Calculated properties

Compound & Symmetry & Theory & Remark & Result \\
\hline
Os3As2 & P-3m1, #164 & RPA@r2SCAN & doubtful: it includes the strain energy of another functional's geometry & formation energy from the elements 0.51 eV/atom \\
Cd2SrRb2O4 & C2/m, #12 & DSH & - & calculated bandgap energy 4.05 eV \\